Simulation summary

Crystal, Symmetry, Method, Shear modulus of elasticity [GPa], Young's modulus of elasticity [GPa]
ZnBeSe2, P-4m2, r2SCAN+rVV10, 40, 102
Y24Cu7NiO48, P-1, r2SCAN+U, 68, 178